Simulation summary

YAlO3 (Pnma) was studied in rev-vdW-DF2, where its E_form equals -3.55 eV per atom. Experiment gives YAlO3 (Pnma) a formation enthalpy of -1813.4 kJ/mol (perovskite, 298 K).
defect chalcopyrite ZnGa2S4 was studied in PBEsol, where its E_form equals -0.75 eV per atom.
Sr2ZnSn2OS6 (P-421m) was studied in SCAN, where its E_form equals -1.38 eV per atom.
Within BEEF-vdW, monoclinic Ga2Se3 is found to have an E_form of -0.59 eV per atom. Measurements on Ga2Se3 (phase not stated) find a formation enthalpy of -405.85 kJ/mol (298 K).
Within LDA, Ni2TiAl (Fm-3m) is found to have an E_form of -0.66 eV per atom.
spinel LiTi2O4 was studied in SCAN, where its E_form equals -3.14 eV per atom.
ReSi (P213) was studied in rev-vdW-DF2, where its E_form equals -0.26 eV per atom. In experiments on it, the formation enthalpy is -52.7 kJ/mol (cubic, 298 K, uncertainty 20.9 kJ/mol).
Within SCAN, BGO (Bi4Ge3O12) is found to have an E_form of -1.50 eV per atom.
orthorhombic Cs2AgF4 (Cmce) was studied in optB88-vdW, where its E_form equals -2.30 eV per atom.
monoclinic Ba2V4Te3O18 (C2/c) was studied in optB86b-vdW, where its E_form equals -2.24 eV per atom.
C15 CsBi2 was studied in HSEsol, where its E_form equals -0.33 eV per atom.
Within r2SCAN+D4, YbFe2O4 (R-3m) is found to have an E_form of -2.29 eV per atom.